DFT results

We ran r2SCAN+rVV10 on an inhibitor layer of ethanol (bound by EtOH + OH* → C2H5O* + H2O) on amorphous HfO2 with 6.7 OH per nm² (1.19 nm² cell, 0.8 molecules per nm²) (remark: one patch of a glass that a learned potential made) and found that its mean O-Hf bond length to the surface is 2.02 Å, its mean charge of a molecule's largest adsorbed fragment from Bader analysis is -0.69 e and its dipole moment change per cell with respect to the uninhibited surface (positive end outward = positive) is -0.01 e Å.